Calculated properties

Cu6Br5Cl (space group P31m, trigonal)
functional: LDA
vL (polycrystal): 3.738 km s⁻¹
S-wave velocity of the polycrystalline material: 1.365 km s⁻¹
θD from elastic constants: 168.0 K

In8Al3GaP12 (space group P1)
functional: PET-OMAD-S (machine-learned potential)
vL (polycrystal): 5.198 km s⁻¹
S-wave velocity of the polycrystalline material: 2.796 km s⁻¹
θD from elastic constants: 324.0 K

Ag4SO (space group P-43m, cubic)
functional: MACE-MPA-0 (machine-learned potential)
vL (polycrystal): 3.221 km s⁻¹
S-wave velocity of the polycrystalline material: 0.939 km s⁻¹
θD from elastic constants: 112.9 K

WSBr (space group F-43m, cubic)
functional: PET-OMat-S (machine-learned potential)
vL (polycrystal): 3.353 km s⁻¹
S-wave velocity of the polycrystalline material: 1.915 km s⁻¹
θD from elastic constants: 227.8 K

lithium silver palladium hydride Li3AgPd2H4 (space group Amm2, orthorhombic)
functional: PBE
remark: doubtful: it relaxed to a cell whose proportions differ from the given one's by over 8%
vL (polycrystal): 4.019 km s⁻¹
S-wave velocity of the polycrystalline material: 2.146 km s⁻¹
θD from elastic constants: 326.2 K

Al7Ga2P3As6 (space group Cm, monoclinic)
functional: GFN1-xTB (tight binding)
vL (polycrystal): 5.429 km s⁻¹
S-wave velocity of the polycrystalline material: 2.887 km s⁻¹
θD from elastic constants: 343.7 K

Ga5AlSb2As4 (space group P1, triclinic)
functional: MACE-MPA-0+D3(BJ) (machine-learned potential)
vL (polycrystal): 4.494 km s⁻¹
S-wave velocity of the polycrystalline material: 2.422 km s⁻¹
θD from elastic constants: 276.8 K

zinc-blende InAs (space group F-43m)
functional: PBE
remark: doubtful: the k-mesh, or the interpolation on it, may be too coarse
vL (polycrystal): 3.778 km s⁻¹
S-wave velocity of the polycrystalline material: 1.952 km s⁻¹
θD from elastic constants: 209.5 K
observed: longitudinal speed of sound = 4.35 km/s, transverse speed of sound = 2.35 km/s, Debye temperature = 248 K

Mn-Pd-Ni-Al compound MnPdNiAl (space group P4mm, tetragonal)
functional: PBE
vL (polycrystal): 5.094 km s⁻¹
S-wave velocity of the polycrystalline material: 2.244 km s⁻¹
θD from elastic constants: 316.2 K

zinc-blende GaAs (space group F-43m)
functional: revPBE
vL (polycrystal): 4.541 km s⁻¹
S-wave velocity of the polycrystalline material: 2.740 km s⁻¹
θD from elastic constants: 310.7 K
observed: longitudinal speed of sound = 5.24 km/s, transverse speed of sound = 3.35 km/s (single crystal, 300 K, piezoelectrically active shear mode), Debye temperature = 344 K (0 K)

gallium aluminum indium nitride Ga3AlIn2N6 (space group P31m, trigonal)
functional: SevenNet-0+D3(BJ) (machine-learned potential)
vL (polycrystal): 6.749 km s⁻¹
S-wave velocity of the polycrystalline material: 3.572 km s⁻¹
θD from elastic constants: 510.5 K

B3PN2 (space group Cmc21, orthorhombic)
functional: MACE-MPA-0 (machine-learned potential)
vL (polycrystal): 10.50 km s⁻¹
S-wave velocity of the polycrystalline material: 5.887 km s⁻¹
θD from elastic constants: 969.0 K